r²SCAN run on Co4 Mo5 Si6 Ti1 (space group Amm2) finished: mean density of states in a window of roughly ±0.4 eV centred on EF = 0.560 states/eV per atom, alloy formation enthalpy from the Cmcm parent compounds Ti3Co2Si3 and Mo3Co2Si3 = -31.14 meV per atom